A neutral N monovacancy (next to 3 Y and 3 Zr) in triclinic Y2Zr2N3 (P-1) (35-atom host supercell) was studied in DFT-r2SCAN, where its DOS within ~0.4 eV of EF equals 0.427 states/eV per atom.

Within SOGGA11, a neutral Co vacancy (next to 3 Ag, 6 Co and 3 Cu) in Co2Ag2Cu (R3m) (35-atom cell) is found to have a DOS within ~0.4 eV of EF of 1.035 states/eV per atom, a spin polarisation near the Fermi level of -68.42 %, a total magnetization of the cell of 21.63 μB and a largest on-site spin moment of 1.737 μB.

A neutral Pd monovacancy (site 3 of 4) in tetragonal Ta2Pd9Ga (P4/mmm) (24-atom host supercell) was studied in DFT-PBEsol, where its DOS within ~0.4 eV of EF equals 0.638 states/eV per atom.

Within DFT (LDA), a neutral Ga monovacancy (site 3 of 4) in tetragonal Y2AgGa9 (P4/mmm) (24-atom host supercell) is found to have a DOS within ~0.4 eV of EF of 0.346 states/eV per atom.

Within r2SCAN+rVV10, monoclinic MgHf5Ir6 (C2/m) is found to have a DOS within ~0.4 eV of EF of 0.511 states/eV per atom.

Within DFT-r2SCAN, an Y-on-Sc substitution (6-fold site) in hexagonal Sc4ZnN3 (P63/mmc) (Y doping level: 4.17%) is found to have a DOS within ~0.4 eV of EF of 0.369 states/eV per atom.

A Li-on-Cu substitution (7-fold site) in hexagonal SrCu3Ge2 (P63/mmc) (1/18 substitution) was studied in DFT-PBEsol, where its DOS within ~0.4 eV of EF equals 0.384 states/eV per atom.

Within DFT-r2SCAN, hexagonal SrAuSi (P63/mmc) (remark: doubtful) is found to have a DOS within ~0.4 eV of EF of 0.548 states/eV per atom.